Calculations on tetragonal Cu2ZnMnS4 (I-42m) with r2SCAN yield a Cu magnetic moment of -0.28 Bohr magnetons, a Mn magnetic moment of 3.68 Bohr magnetons and a S magnetic moment of -0.11 Bohr magnetons.